{"formula": "NbTa₃Li₄O₁₂", "sg": "R3", "xc": "GGA-PBEsol", "theoretical density [g/cm^3]": 6.753, "mean NN distance [angstrom]": 1.938, "lattice parameter along the a axis [angstrom]": 5.141, "lattice constant c [angstrom]": 27.57, "average bond length from Nb to its 6 closest atoms [angstrom]": 1.989, "average bond length from Ta to its 6 closest atoms [angstrom]": 1.992}